Computed values

Au1 Ba2 N2 (C2/c, No. 15)
functional: PET-OMat-S (machine-learned potential)
remark: without LO-TO splitting
highest-frequency Γ mode without LO–TO splitting: 1331 cm^-1

Mg4 Zr5 (I4/mmm, No. 139)
functional: EAM (force field)
remark: without LO-TO splitting
highest-frequency Γ mode without LO–TO splitting: 321 cm^-1

Cl6 Cu2 Mo1 (R3, No. 146)
functional: rVV10
remark: without LO-TO splitting
highest-frequency Γ mode without LO–TO splitting: 307 cm^-1

Al6 Co1 Cu2 Ru1 (P3m1, No. 156)
functional: DFT (PBEsol)
remark: without LO-TO splitting
highest-frequency Γ mode without LO–TO splitting: 392 cm^-1